Calculated properties

monoclinic CoB2S4O16 in P2_1/c | r²SCAN+U | formation enthalpy: -1.68 eV per atom
monoclinic RbPbTaO4 in P2_1/m | r2SCAN | formation enthalpy: -2.29 eV per atom
tetragonal CsK2Mg2F7 in I4/mmm | r2SCAN | formation enthalpy: -3.42 eV per atom
rhombohedral Ba2Rh6SnAs in R-3 | r2SCAN | formation enthalpy: -0.44 eV per atom